DFT results

According to r²SCAN, Ba$_2$OPo (#129) (remark: without LO-TO splitting) has a maximum zone-center phonon frequency (no LO-TO splitting) of 360 cm-1.
According to r²SCAN, Ga$_2$CS (#122) (biaxially strained by -2.4% in the (100) plane) (remark: without LO-TO splitting) has a maximum zone-center phonon frequency (no LO-TO splitting) of 723 cm-1.
At the HSE06 level, La2BiO2 (I4/mmm) shows a theoretical band-gap energy of 0.00 eV.
Experimentally, unstrained CaWO4 (I41/a) has a refractive index of 1.92 (at 430 nm). Experimentally, unstrained CaWO4 (scheelite, I41/a) has an electronic permittivity of 3.75 (along c) and a size of the birefringence of 0.016 (single crystal, at 589 nm). At the r²SCAN+D3(BJ) level, calcium tungstate (CaWO$_4$) (#88) (+2% strain applied along the [001] axis) shows an average high-frequency dielectric constant of 3.570, a direction-averaged n(0) of 1.889 and a birefringence n$_∥$ − n$_⊥$ relative to the optic axis of 0.013.